MgTa2O6 [P42/mnm]; derived from HSE06, and from the study of self-trapping (r2SCAN, with the carrier's self-interaction removed), with any spin-orbit correction; calculated self-trapped electron level above the VBM (any SOC correction included in the gap): 2.95 eV